Compound  Symmetry  System  Method  RMS displacement of Ni along one axis at 298 K (r2SCAN) [Å]
Ho2NiAl3  R-3m  element: Ni  r²SCAN, harmonic  0.101